DFT results

With r²SCAN+U+rVV10, we obtain for MnTiO3 (space group R3c) a density of 4.69 g/cm³ and an energy above competing phases of 34 meV/atom. In experiments on it, the density is 4.68 g/cm³ (LiNbO3 structure (MnTiO3-II)).

With r²SCAN, we obtain for Y12Pd5In (space group Immm) a density of 5.97 g/cm³, an energy above competing phases of 4 meV/atom, a cohesive energy of 4.63 eV/atom and a states at Fermi level of 0.79 per eV per atom.

With PBEsol, we obtain for Ta3Pd2 (space group I4/mmm) a density of 15.32 g/cm³, an energy above competing phases of 2 meV/atom and a states at Fermi level of 0.71 per eV per atom.

With r²SCAN, we obtain for Ca11Mg(O2)6F12 (space group P1) a density of 3.19 g/cm³, an energy above competing phases of 44 meV/atom and a cohesive energy of 5.07 eV/atom.

Calculations on Li2Ti6O13 (space group C2/m) with r²SCAN yield a density of 3.25 g/cm³, an energy above competing phases of 27 meV/atom and a cohesive energy of 6.41 eV/atom.

With r²SCAN+D4, we obtain for ZrB (space group R-3m) a density of 6.13 g/cm³, an energy above competing phases of 51 meV/atom and a states at Fermi level of 0.30 per eV per atom. As measured, ZrB (NaCl type, Fm-3m) has a density of 6.5 g/cm³.

Calculations on HfTi3Ru4 (space group R-3m) with r²SCAN yield a density of 10.02 g/cm³, an energy above competing phases of 25 meV/atom, a cohesive energy of 6.52 eV/atom and a states at Fermi level of 0.20 per eV per atom.

Calculations on Zn35FeO36 (space group P3m1) with r²SCAN yield a density of 5.69 g/cm³, an energy above competing phases of 6 meV/atom, a cohesive energy of 3.83 eV/atom and a states at Fermi level of 0.09 per eV per atom.

With r²SCAN, we obtain for Sc5HfN5 (space group C2/m) a density of 5.71 g/cm³, an energy above competing phases of 28 meV/atom, a cohesive energy of 6.56 eV/atom and a states at Fermi level of 0.28 per eV per atom.

With r²SCAN+rVV10, we obtain for Mg2TeO5 (space group C2/c) a density of 4.84 g/cm³, an energy above competing phases of 11 meV/atom and a cohesive energy of 4.72 eV/atom.

With r²SCAN, we obtain for Sc2CoIn (space group Fm-3m) a density of 5.63 g/cm³, an energy above competing phases of 85 meV/atom, a cohesive energy of 4.18 eV/atom and a states at Fermi level of 0.36 per eV per atom.

Calculations on Ca23MgTi4O32 (space group Cmmm) with r²SCANh yield a density of 3.33 g/cm³ and an energy above competing phases of 27 meV/atom.

Calculations on ZnSnBiAs (space group R3m) with r²SCAN+rVV10 yield a density of 6.56 g/cm³, an energy above competing phases of 154 meV/atom, a cohesive energy of 2.66 eV/atom and a states at Fermi level of 0.26 per eV per atom.

Calculations on Al32C (space group Pm-3m) (nonmagnetic calculation) with r²SCAN yield a density of 2.83 g/cm³, a cohesive energy of 3.68 eV/atom and a states at Fermi level of 0.377 per eV per atom.

With r²SCAN, we obtain for CaPtGa5 (space group P4/mmm) a density of 7.47 g/cm³, an energy above competing phases of 84 meV/atom, a cohesive energy of 3.63 eV/atom and a states at Fermi level of 0.28 per eV per atom.

With r²SCAN, we obtain for YRhGe (space group Pnma) a density of 7.83 g/cm³, an energy above competing phases of -31 meV/atom, a cohesive energy of 5.53 eV/atom and a states at Fermi level of 0.40 per eV per atom.